interstitial N at the (011) twin boundary in MnP-type NiSi (1.51 solute atoms per nm²) was studied in r²SCAN (remark: not checked against measurements), where its minimum E_seg with respect to an equivalent bulk NiSi site (negative if bound) equals -0.48 eV.